DFT results

Calculations on the reaction HfCl4 → HfCl3* + Cl* at a full inhibitor layer of benzenethiol (bound by PhSH → C6H5* + S* + ½ H2; 2.0 per nm²) on clean tungsten (110) surface (1.48 nm² supercell) with optB88-vdW//r2SCAN+rVV10 (remark: not checked against measurements) yield a transition-state energy relative to the separated reactants of -0.99 eV, an activation barrier relative to the adsorbed state of 0.24 eV, a transition-state energy difference between the inhibited and uninhibited surfaces (inhibited − uninhibited, each at its best site) of 1.45 eV and an energy of the adsorbed products relative to the separated reactants of -1.02 eV.

Calculations on the reaction O-H* + Ru(dmbd)(CO)3 → O-Ru(CO)3(dmbd·H)* (Ru(dmbd)(CO)3 = tricarbonyl(2,3-dimethylbutadiene)ruthenium) at a full inhibitor layer of acetic acid (bound by AcOH + OH* → C2H3O2* + H2O; 3.4 per nm²) on OH-terminated amorphous SiO2 (4.1 OH nm⁻²) (1.45 nm² supercell) with optB88-vdW//r2SCAN+rVV10 (remark: not checked against measurements; one patch of a glass that a learned potential made; the slab has a lower form) yield a transition-state energy relative to the separated reactants of 1.80 eV, an activation barrier relative to the adsorbed state of 2.77 eV and an energy of the adsorbed products relative to the separated reactants of 0.00 eV.

With rev-vdW-DF2//r2SCAN+rVV10, we obtain for the reaction [C4H7O2]* + MoCl5 → Cl* + [C4H7O2]MoCl4 at a full inhibitor layer of butanoic acid (bound by nPrCOOH + NH2* → C4H7O2* + NH3; 4.3 per nm²), less one molecule per cell, on amorphous Si3N4 with 4.3 NH2 and 4.3 NH per nm² (1.16 nm² cell) (remark: not checked against measurements; an unconfirmed saddle; its edge-sharing tetrahedra may be unusually reactive; one patch of a glass that a learned potential made; the slab has a lower form) a transition-state energy relative to the separated reactants of 1.25 eV and an activation barrier relative to the adsorbed state of 2.09 eV.

With rev-vdW-DF2//r2SCAN+rVV10, we obtain for the reaction O-H* + Mo(PhEt)2 → O-Mo(PhEt)(PhEt·H)* (Mo(PhEt)2 = bis(ethylbenzene)molybdenum) at a full inhibitor layer of butylphosphonic acid (bound by BuPO3H2 + OH* → PC4H10O3* + H2O; 5.4 per nm²), less one molecule per cell, on OH-terminated amorphous Al2O3 (7.2 OH nm⁻²) (1.11 nm² supercell) (remark: not checked against measurements; from a constrained structure, not a true saddle; one patch of a glass that a learned potential made; the reference layer relaxed to a lower form; the slab has a lower form) a transition-state energy relative to the separated reactants of 8.06 eV and a transition-state energy difference between the inhibited and uninhibited surfaces (inhibited − uninhibited, each at its best site) of 7.59 eV.

With rev-vdW-DF2//r2SCAN+rVV10, we obtain for the reaction O-H* + Hf(NMe2)4 → O-Hf(NMe2)3* + HNMe2 (Hf(NMe2)4 = tetrakis(dimethylamido)hafnium) at a full inhibitor layer of methoxytrimethylsilane (bound by SiMe3(OMe) + H* → SiC3H9* + CH4O; 2.5 per nm²), less one molecule per cell, on OH-terminated amorphous HfO2 (6.7 OH nm⁻²) (1.19 nm² supercell) (remark: not checked against measurements; from a constrained structure, not a true saddle; one patch of a glass that a learned potential made) a transition-state energy relative to the separated reactants of -0.61 eV and a transition-state energy difference between the inhibited and uninhibited surfaces (inhibited − uninhibited, each at its best site) of 1.05 eV.

Calculations on the reaction HfCp(OMe)3 → Hf(C5H5)(OMe)2* + OMe* (HfCp(OMe)3 = (cyclopentadienyl)trimethoxohafnium) at a full inhibitor layer of butanethiol (bound by BuSH → C4H9S* + ½ H2; 5.7 per nm²) on clean ruthenium (0001) surface (1.57 nm² supercell) with optB88-vdW//r2SCAN+rVV10 (remark: not checked against measurements; a structure isn't fully relaxed; from a constrained structure, not a true saddle) yield a transition-state energy relative to the separated reactants of 5.85 eV, an activation barrier relative to the adsorbed state of 6.56 eV and a transition-state energy difference between the inhibited and uninhibited surfaces (inhibited − uninhibited, each at its best site) of 7.78 eV.

Calculations on the reaction GaMe3 → C3H8Ga* + H* (by C-H scission; GaMe3 = trimethylgallium) at a full inhibitor layer of butanethiol (bound by BuSH → C4H9S* + ½ H2; 5.9 per nm²) on clean molybdenum (110) surface (1.54 nm² supercell) with optB88-vdW//r2SCAN+rVV10 (remark: not checked against measurements; an unconfirmed saddle) yield a transition-state energy relative to the separated reactants of 2.27 eV, an activation barrier relative to the adsorbed state of 2.78 eV and a transition-state energy difference between the inhibited and uninhibited surfaces (inhibited − uninhibited, each at its best site) of 3.35 eV.

Calculations on the reaction MoO2Br2 → MoO2Br* + Br* on clean copper (111) surface (0.88 nm² supercell) with rev-vdW-DF2//r2SCAN+rVV10 (remark: r2SCAN+rVV10 missed its lab check on barriers; a structure isn't fully relaxed; an unconfirmed saddle) yield a transition-state energy relative to the separated reactants of -1.13 eV.

With rev-vdW-DF2//r2SCAN+rVV10, we obtain for the reaction [C2H6N]* + Ru(dmbd)(CO)3 → [C2H6N]Ru(dmbd)(CO)2* + CO (Ru(dmbd)(CO)3 = tricarbonyl(2,3-dimethylbutadiene)ruthenium) at a full inhibitor layer of bis(dimethylamino)dimethylsilane (bound by SiMe2(NMe2)2 → SiC4H12N* + C2H6N*; 1.1 per nm²), less one molecule per cell, on bare TiN(100) (1.78 nm² cell) (remark: not checked against measurements; a lower path may exist; from a constrained structure, not a true saddle) a transition-state energy relative to the separated reactants of 1.68 eV and an activation barrier relative to the adsorbed state of 2.86 eV.